Calculated properties

Compound	Space group	Case	Functional	ΔEf [eV]
LuSb2O4Cl	P4/mmm	neutral antimony-on-lutetium antisite defect, 32-atom cell, from the pure elements	MACE-MPA-0 (machine-learned potential)	6.99